tetragonal Be1 Mg1 Po2 (P4̄m2, No. 115); PBEsol+SOC (remark: doubtful: it includes the strain energy of another functional's geometry); mixing enthalpy with respect to F4̄3m BePo and F4̄3m MgPo 52.22 meV per atom